Calculated properties

We ran transition-state theory on r2SCAN+rVV10 on the reaction Mo(NMe2)4 → Mo(NMe2)3* + NMe2* (Mo(NMe2)4 = tetrakis(dimethylamido)molybdenum) at a full inhibitor layer of butanethiol (bound by BuSH → C4H9S* + ½ H2; 6.1 per nm²), less one molecule per cell, on bare W(110) slab (surface cell area 1.48 nm², p = 10 Pa) (remark: not checked against measurements; from a constrained structure, not a true saddle; its electronic state is in doubt; the reference layer relaxed to a lower form; with estimated vibrations) and found that its log10 of the forward prefactor in s⁻¹ at 250 °C, with the adsorbed state as the initial state is 8.6 and its log k (base 10, k in s⁻¹) for the surface reaction from the adsorbed state at 250 °C is -58.7. We ran transition-state theory on r2SCAN+rVV10 on the reaction [C5H7O2]* + TiCl4 → Cl* + [C5H7O2]TiCl3* at a full inhibitor layer of acetylacetone (enol) (bound by Hacac + OH* → C5H7O2* + H2O; 2.0 per nm²), less one molecule per cell, on amorphous TiO₂ with 4.1 OH/nm² (surface cell area 1.46 nm², p = 10 Pa) (remark: not checked against measurements; from a constrained structure, not a true saddle; one patch of a glass that a learned potential made; with estimated vibrations) and found that its log10 of the forward prefactor in s⁻¹ at 250 °C, with the adsorbed state as the initial state is 13.1 and its log k (base 10, k in s⁻¹) for the surface reaction from the adsorbed state at 250 °C is 6.2. We ran transition-state theory on r2SCAN+rVV10 on the reaction O-[C5H13O2Si]* + MoCl5 → O-MoCl4* + [C5H13O2Si]Cl at a full inhibitor layer of trimethoxy(propyl)silane (bound by Si(nPr)(OMe)3 + H* → SiC5H13O2* + CH4O; 1.6 per nm²), less one molecule per cell, on amorphous Ta₂O₅ with 4.7 OH/nm² (surface cell area 1.27 nm², p = 10 Pa) (remark: not checked against measurements; a higher saddle may lie on the way; from a constrained structure, not a true saddle; one patch of a glass that a learned potential made; the slab has a lower form; with estimated vibrations) and found that its log10 of the forward prefactor in s⁻¹ at 400 °C, with the adsorbed state as the initial state is 13.2 and its log k (base 10, k in s⁻¹) for the surface reaction from the adsorbed state at 400 °C is -9.1. When the reaction Hf(NMe2)4 → Hf(NMe2)3* + NMe2* (Hf(NMe2)4 = tetrakis(dimethylamido)hafnium) at a full inhibitor layer of butanoic acid (bound by nPrCOOH → C4H7O2* + ½ H2; 6.1 per nm²) on bare Cu(111) slab (surface cell area 1.48 nm², p = 10 Pa) is calculated with transition-state theory on r2SCAN+rVV10 (remark: not checked against measurements; a lower path may exist; a structure isn't fully relaxed; from a constrained structure, not a true saddle; the inhibitors move aside, over an unknown barrier; with estimated vibrations), the log10 of the forward prefactor in s⁻¹ at 250 °C, with the adsorbed state as the initial state is 9.9 and the log k (base 10, k in s⁻¹) for the surface reaction from the adsorbed state at 250 °C is -49.4. When the reaction O-H* + MoO2(acac)2 → O-MoO(OH)(acac)2* (MoO2(acac)2 = bis(acetylacetonato)dioxomolybdenum) on Cu₂O(100) with 5.6 bridging OH per 100 Å² (model for the native oxide on copper) (surface cell area 1.43 nm², p = 10 Pa) is calculated with transition-state theory on r2SCAN+rVV10 (remark: this method missed its lab check on sticking probabilities; a higher saddle may lie on the way; an unconfirmed saddle; crowded by its periodic images; from a constrained structure, not a true saddle; with estimated vibrations), the log10 of the forward prefactor in s⁻¹ at 250 °C, with the adsorbed state as the initial state is 13.7 and the log k (base 10, k in s⁻¹) for the surface reaction from the adsorbed state at 250 °C is 1.7. When the reaction O-[C3H9Si]* + Ru(EtCp)2 → O-Ru(EtCp)* + [C3H9Si]EtCp (Ru(EtCp)2 = bis(ethylcyclopentadienyl)ruthenium) at a full inhibitor layer of (dimethylamino)trimethylsilane (bound by SiMe3(NMe2) + H* → SiC3H9* + C2H7N; 2.5 per nm²) on Ru(0001) surface covered by disordered RuO₂ with 3.8 OH/nm² (Ru native-oxide model) (surface cell area 1.57 nm², p = 10 Pa) is calculated with transition-state theory on r2SCAN+rVV10 (remark: not checked against measurements; from a constrained structure, not a true saddle; one patch of a glass that a learned potential made; with estimated vibrations), the log10 of the forward prefactor in s⁻¹ at 250 °C, with the adsorbed state as the initial state is 13.5 and the log k (base 10, k in s⁻¹) for the surface reaction from the adsorbed state at 250 °C is -28.1. We ran transition-state theory on r2SCAN+rVV10 on the reaction MoCl5 → MoCl4* + Cl* at a full inhibitor layer of (dimethylamino)trimethylsilane (bound by SiMe3(NMe2) + H* → SiC3H9* + C2H7N; 2.8 per nm²) on hydroxylated wurtzite ZnO(0001) (5.6 bridging OH/nm²) (surface cell area 1.44 nm², p = 10 Pa) (remark: not checked against measurements; from a constrained structure, not a true saddle; the polar slab has an unscreened field; the top may be a constrained point on the way into the layer; with estimated vibrations) and found that its log10 of the forward prefactor in s⁻¹ at 400 °C, with the adsorbed state as the initial state is 11.4 and its log k (base 10, k in s⁻¹) for the surface reaction from the adsorbed state at 400 °C is 7.5. When the reaction Si-H* + Hf(NEtMe)4 → Si-NEtMe* + HfH(NEtMe)3 (Hf(NEtMe)4 = tetrakis(ethylmethylamido)hafnium) on (2×1)-reconstructed Si₀.₅Ge₀.₅(100) with each dimer atom capped by one H (surface cell area 1.22 nm², p = 10 Pa) is calculated with transition-state theory on r2SCAN+rVV10 (remark: this method missed its lab check on sticking probabilities; a lower path may exist; crowded by its periodic images; one random arrangement of the alloy; with estimated vibrations), the log10 of the forward prefactor in s⁻¹ at 250 °C, with the adsorbed state as the initial state is 13.0 and the log k (base 10, k in s⁻¹) for the surface reaction from the adsorbed state at 250 °C is 3.8. When the reaction [C6H5N]H* + ZnEt2 → [C6H5N]ZnEt* + C2H6 (ZnEt2 = diethylzinc) at a full inhibitor layer of aniline (bound by aniline + OH* → C6H6N* + H2O; 4.2 per nm²) on amorphous HfO₂ with 6.7 OH/nm² (surface cell area 1.19 nm², p = 10 Pa) is calculated with transition-state theory on r2SCAN+rVV10 (remark: not checked against measurements; one patch of a glass that a learned potential made; with estimated vibrations), the log10 of the forward prefactor in s⁻¹ at 250 °C, with the adsorbed state as the initial state is 11.1 and the log k (base 10, k in s⁻¹) for the surface reaction from the adsorbed state at 250 °C is -4.1. We ran transition-state theory on r2SCAN+rVV10 on the reaction [C2H5S]* + Mo(CO)6 → [C2H5S]Mo(CO)5* + CO at a full inhibitor layer of diethyl sulfide (bound by Et2S → C2H5S* + C2H5*; 2.2 per nm²) on bare TiN(100) (1.78 nm² cell, gas at 10 Pa) (remark: not checked against measurements; an unconfirmed saddle; with estimated vibrations) and found that its log10 of the forward prefactor in s⁻¹ at 250 °C, with the adsorbed state as the initial state is 13.1. When the reaction [C6H5N]H* + Ru(acac)3 → [C6H5N]Ru(acac)2* + Hacac (Ru(acac)3 = tris(acetylacetonato)ruthenium) at a full inhibitor layer of aniline (bound by aniline → C6H6N* + ½ H2; 1.9 per nm²) on bare Ru(0001) slab (surface cell area 1.57 nm², p = 10 Pa) is calculated with transition-state theory on r2SCAN+rVV10 (remark: not checked against measurements; the top may be a constrained point on the way into the layer; with estimated vibrations), the log10 of the forward prefactor in s⁻¹ at 250 °C, with the adsorbed state as the initial state is 8.6 and the log k (base 10, k in s⁻¹) for the surface reaction from the adsorbed state at 250 °C is 4.3. When the reaction [C4H9S]* + HfCl4 → Cl* + [C4H9S]HfCl3 at a full inhibitor layer of butanethiol (bound by BuSH + OH* → C4H9S* + H2O; 5.8 per nm²), less one molecule per cell, on hydroxylated hexagonal La2O3(0001), with 10.0 OH per nm² (1.20 nm² cell, gas at 10 Pa) is calculated with transition-state theory on r2SCAN+rVV10 (remark: not checked against measurements; from a constrained structure, not a true saddle; other bonds change too; the slab has a lower form; the surface has many forms, and lower ones may exist; the true top may be higher; with estimated vibrations), the log10 of the forward prefactor in s⁻¹ at 250 °C, with the adsorbed state as the initial state is 10.0 and the log k (base 10, k in s⁻¹) for the surface reaction from the adsorbed state at 250 °C is 2.4.